At the r²SCAN level, Pb4SeTe3 (space group P4/mmm) shows a calculated smallest direct gap of 0.650 eV.